First-principles data

Within HSE06, a (100) slab of tetragonal IrAl₃ (P4₂/mnm) (13.1 Å thick film) (remark: doubtful: it includes the strain energy of another functional's geometry) is found to have a surface energy per unit area of 2.09 J/m2.